Ag6Cu (No. 148) by HSE06 → K_0 91 GPa
Mo3Ru3AgAl (No. 25) by r2SCAN+SOC → atomic volume 14.9 Å3/atom
VAu2 (No. 63), uniaxial [100] strain of -4.5% by PBEsol → distance from gold to the furthest atom in its first coordination sphere 2.799 Å, average strain perpendicular to the loading direction 1.424 %
Ti2HfVN4 (R3m), +3% biaxial strain in the (0001) plane, other dimensions held by r2SCAN → mean NN distance 2.174 Å, smallest first-neighbour distance of vanadium 2.141 Å, distance from vanadium to the furthest atom in its first coordination sphere 2.188 Å